We ran GGA-PBEsol on Ni2SnSb (nickel tin antimonide) (space group P-6m2, #187) (+1.2% (0001) biaxial strain) and found that its basal-plane resistivity due to electron-phonon scattering at 300 K is 5.856 μΩ-cm, its phonon-limited resistivity along the c axis at 300 K is 14.88 μΩ-cm, its dimensionless electron–phonon coupling λ_el-ph is 0.248 and its mean free path of electrons at 300 K is 13.90 nm.
When Na2MgSnSe4 (sodium magnesium tin selenide) (space group I-4, #82) (at 1 GPa) is calculated with optB86b-vdW (remark: doubtful: it relaxed to a cell whose proportions differ from the given one's by over 8%), the calculated band-gap energy is 1.50 eV.
When Ti2N2O (space group I4/mmm, #139) is calculated with WC, the E_f is -2.26 eV atom⁻¹.
When intermetallic TaIr5 (space group Cmmm, #65) is calculated with r2SCAN+rVV10+SOC, the calculated band-gap energy is 0.00 eV.
We ran r²SCAN on intermetallic Zr6InZn (space group Pm-3, #200) and found that its room-temperature resistivity is 29.4 μΩ-cm.
We ran HSE on intermetallic LiLuNiSn (space group F-43m, #216) and found that its calculated band-gap energy is 0.51 eV.
We ran r²SCAN on intermetallic MnWV4 (space group F-43m, #216) and found that its near-Fermi-level density of states (DOS, window half-width ≈ 0.2 eV) is 0.720 states/eV per atom, its spin polarisation in the vicinity of the Fermi level is 69.77 % and its maximum site-projected spin moment is 3.552 Bohr magnetons.
We ran GGA-PBEsol on Pt3ScLu2Li3Si3 (space group Imm2, #44) and found that its cell volume per atom is 15.2 Å3/atom.